Simulation summary

Ga4SeS3, 2D sheet, -1.6% uniaxial strain in its plane, at right angles to a shortest lattice vector; GGA-PBEsol; electron band mass: 0.28 m0
In3GaP4 in R3m, no. 160, +1.5% uniaxial strain along [0001]; GGA-PBEsol; electron band mass: 0.05 m0
PbZnSnSe4 in I-4, no. 82; r2SCAN meta-GGA; electron band mass: 0.54 m0
HZO in P4/nbm, no. 125, on the lattice of HfTiO4; GGA-PBEsol; electron band mass: 0.77 m0
CsKPb2I6 in P4/mmm, no. 123; DFT-LDA; electron band mass: 0.15 m0
In6P5As in C222, no. 21, -1.2% biaxial strain in the (001) plane; r²SCAN+D3(BJ); electron band mass: 0.07 m0
In2GaP3 in Imm2, no. 44, +0.75% uniaxial strain along [100]; GLLB-SC; electron band mass: 0.11 m0
LiAsSe2 in C2/m, no. 12; r2SCAN meta-GGA (remark: doubtful); electron band mass: 0.43 m0
LaSO in Cmce, no. 64, -0.75% uniaxial strain along [100]; GGA-PBEsol; electron band mass: 0.63 m0
Pb4S3Se in P2/c, no. 13; RPBE (remark: doubtful); electron band mass: 0.15 m0
MgZnO2 in Cm, no. 8; DFT-LDA; electron band mass: 0.27 m0
GeSi4C5 in P3m1, no. 156, +1% biaxial strain in the (0001) plane, other dimensions held; PBE+D3; electron band mass: 0.34 m0